Formula; Case; Functional; Remark; Result
Sr-doped monoclinic Hf0.5Zr0.5O2 (P21/c) with Sr on 3.12% of cation sites and charge-compensating vacancies on 1.56% of O sites; +2% biaxial strain relative to the polar phase's (001) plane, lowest-energy orientation for this phase, one Zr16Hf15SrO63 SQS cell; LDA; not checked against measurements; "⟨ε^S⟩, static relative permittivity 18.4; out-of-plane static dielectric constant at constant strain, long and twofold axes lying in the film plane 20.8; mean high-frequency relative permittivity 5.06; lowest principal static dielectric constant at constant strain 15.6; intermediate principal static dielectric constant at constant strain 18.8; greatest principal value of the static relative permittivity tensor at zero strain change 20.8"
tetragonal (P42/nmc) Hf0.5Zr0.5O2 with Al on 6.25% of the cation sites and compensating vacancies on 1.56% of the O sites; clamped to the polar phase's (111) plane at -3% biaxial strain, in its own lowest orientation, one quasi-random Hf15Zr15Al2O63 cell; LDA; "the same calculation in r2SCAN+rVV10 missed its lab check; the tetragonal cell is distorted, and is tetragonal only on average; functionals disagree widely"; "⟨ε^S⟩, static relative permittivity 53.1; static permittivity normal to the film at fixed strain, with its fourfold axis at about 55° to the film's normal 76.7; lowest principal static dielectric constant at constant strain 19.4; intermediate principal static dielectric constant at constant strain 36.9; greatest principal value of the static relative permittivity tensor at zero strain change 103.0"
aluminum and titanium co-doped monoclinic Hf0.5Zr0.5O2 (P21/c) on 12.5% and 6.25% of cation sites respectively, with 3.12% of O sites vacant for charge compensation; zero stress, one Hf13Zr13Al4Ti2O62 special quasirandom structure (SQS); r²SCAN+rVV10; -; "⟨ε^S⟩, static relative permittivity 18.6; lowest principal static dielectric constant at constant strain 15.9; intermediate principal static dielectric constant at constant strain 18.9; greatest principal value of the static relative permittivity tensor at zero strain change 20.9"
lanthanum and niobium co-doped tetragonal-phase HfO2 (P42/nmc), at 3.12% and 3.12% of cation sites, respectively; zero stress, one Hf30LaNbO64 special quasirandom structure (SQS); HSE; "the same calculation in r2SCAN+rVV10 missed its lab check; the tetragonal cell is distorted, and is tetragonal only on average"; "⟨ε^S⟩, static relative permittivity 28.3; lowest principal static dielectric constant at constant strain 18.2; intermediate principal static dielectric constant at constant strain 32.5; greatest principal value of the static relative permittivity tensor at zero strain change 34.2"